V6IrAs (Pm-3, cubic) was studied in r2SCAN, where its unscreened Drude ħω_p equals 2.65 eV, its first (lowest) plasmon energy equals 22.21 eV, its Q_LSP (−ε′/ε″) at 633 nm equals 0.24, its solar absorptance at zero transmittance equals 34 %, its daylight transmission at 10 nm thickness equals 12 % and its mean imaginary part of the interband dielectric function from 800 to 2500 nm equals 55. HfFe4Au (F-43m, cubic) was studied in r2SCAN, where its unscreened Drude ħω_p equals 3.35 eV, its first (lowest) plasmon energy equals 13.45 eV, its Q_LSP (−ε′/ε″) at 633 nm equals 0.19, its solar absorptance at zero transmittance equals 38 %, its daylight transmission at 10 nm thickness equals 21 % and its mean imaginary part of the interband dielectric function from 800 to 2500 nm equals 53. Within r2SCAN, NiPdAs (Pnma, orthorhombic) is found to have an unscreened Drude ħω_p of 4.37 eV, a smallest eigenvalue of the unscreened plasma frequency tensor of 4.14 eV, a first (lowest) plasmon energy of 17.91 eV, a Q_LSP (−ε′/ε″) at 633 nm of 0.24, a solar absorptance at zero transmittance of 38 % and a daylight transmission at 10 nm thickness of 23 %. Within r2SCAN, Sr2Pt4CuAl3 (P-4m2, tetragonal) is found to have an unscreened Drude ħω_p of 4.66 eV, a smallest eigenvalue of the unscreened plasma frequency tensor of 3.22 eV, a first (lowest) plasmon energy of 11.92 eV, a Q_LSP (−ε′/ε″) at 633 nm of 0.49, a solar absorptance at zero transmittance of 34 % and a daylight transmission at 10 nm thickness of 33 %. CaCu4Zn8 (I4/mmm, tetragonal) was studied in r2SCAN, where its unscreened Drude ħω_p equals 5.54 eV, its first (lowest) plasmon energy equals 12.49 eV, its Q_LSP (−ε′/ε″) at 633 nm equals 1.3, its solar absorptance at zero transmittance equals 22 %, its daylight transmission at 10 nm thickness equals 27 % and its hyperbolic spectral bandwidth Δ(ħω) equals 0.00 eV. Within r2SCAN, Mo3Te4 (R-3) is found to have an unscreened Drude ħω_p of 0.97 eV, a smallest eigenvalue of the unscreened plasma frequency tensor of 0.65 eV, a solar absorptance at zero transmittance of 60 %, a daylight transmission at 10 nm thickness of 36 % and a mean imaginary part of the interband dielectric function from 800 to 2500 nm of 16. Y4Bi2PSe (P2/m) was studied in r2SCAN+rVV10, where its unscreened Drude ħω_p equals 3.40 eV, its smallest eigenvalue of the unscreened plasma frequency tensor equals 3.22 eV, its first (lowest) plasmon energy equals 15.62 eV, its solar absorptance at zero transmittance equals 63 %, its daylight transmission at 10 nm thickness equals 43 % and its hyperbolic spectral bandwidth Δ(ħω) equals 0.00 eV. Co2PtSi4 (R-3m) was studied in r2SCAN, where its unscreened Drude ħω_p equals 6.14 eV, its smallest eigenvalue of the unscreened plasma frequency tensor equals 4.32 eV, its first (lowest) plasmon energy equals 19.97 eV, its Q_LSP (−ε′/ε″) at 633 nm equals 0.34, its solar absorptance at zero transmittance equals 42 % and its daylight transmission at 10 nm thickness equals 37 %. Within r2SCAN, MgIr5 (R32, rhombohedral) is found to have an unscreened Drude ħω_p of 3.40 eV, a smallest eigenvalue of the unscreened plasma frequency tensor of 3.06 eV, a Q_LSP (−ε′/ε″) at 633 nm of 0.09, a solar absorptance at zero transmittance of 31 %, a daylight transmission at 10 nm thickness of 12 % and a hyperbolic spectral bandwidth Δ(ħω) of 0.00 eV. Within r2SCAN+rVV10, YTeSe (Immm) is found to have an unscreened Drude ħω_p of 4.16 eV, a smallest eigenvalue of the unscreened plasma frequency tensor of 0.34 eV, a first (lowest) plasmon energy of 2.52 eV, an interband threshold energy Eib of 0.37 eV, an energy width of the transparent range above the plasmon of 0.00 eV and a solar absorptance at zero transmittance of 60 %. Within r2SCAN, YTiB4 (P6/mmm) is found to have an unscreened Drude ħω_p of 5.37 eV, a smallest eigenvalue of the unscreened plasma frequency tensor of 4.71 eV, a first (lowest) plasmon energy of 19.78 eV, a solar absorptance at zero transmittance of 50 %, a daylight transmission at 10 nm thickness of 28 % and a hyperbolic spectral bandwidth Δ(ħω) of 0.00 eV. Ni3Ga2Al2 (R-3m, rhombohedral) was studied in r2SCAN, where its unscreened Drude ħω_p equals 5.88 eV, its smallest eigenvalue of the unscreened plasma frequency tensor equals 5.43 eV, its first (lowest) plasmon energy equals 16.84 eV, its Q_LSP (−ε′/ε″) at 633 nm equals 0.48, its solar absorptance at zero transmittance equals 39 % and its daylight transmission at 10 nm thickness equals 41 %.